We ran ωB97M-V//ωB97X-D3(BJ) on the gas-phase dissociation Hf(NEtMe)2⁺ (rearranged) → Hf(NEtMe) + NEtMe⁺ (rearranged) (remark: not checked against measurements) and found that its D(0 K) is 3.64 eV.

When SiBrCl3* → SiBrCl2* + Cl* on the Si-terminated tetragonal WSi2(112) surface is calculated with optB88-vdW//rev-vdW-DF2 (remark: the same calculation in rev-vdW-DF2 missed its lab check; a lower path, on which other bonds change too, may exist), the forward activation barrier from the adsorbed reactant is 0.73 eV and the E_TS relative to the gas-phase reactant is 0.17 eV.

When an O atom (bonded to 1 Ga and 2 Zn; 3.86 Å from the defect) at an O vacancy holding one H (charge +1; as H on metal; the missing O was bonded to 2 Ga and 1 Zn; nearest metals Ga at 1.9 Å, Zn at 2.4 Å, Ga at 2.9 Å, Ga at 3.0 Å and In at 3.5 Å) in non-crystalline InGaZnO4 is calculated with r2SCAN (remark: not checked against measurements; a learned potential made the glass; without the cell's charged background, about 0.2 eV higher per unit of positive charge; with the core hole its sign may differ), the initial-state ΔBE(O 1s) vs. the O mean in the defect-free film is 0.13 eV and the ΔE_B(O 1s, initial state) with respect to the same site in the defect-free cell is -0.05 eV.

When the reaction acac* → CH3C(CH)O* + CH3CO* on Cu(111) (acac: acetylacetonate) is calculated with r²SCAN+rVV10//rev-vdW-DF2 (remark: not checked against measurements), the reaction energy relative to isolated adsorbed species, without coadsorbate interactions is 1.03 eV.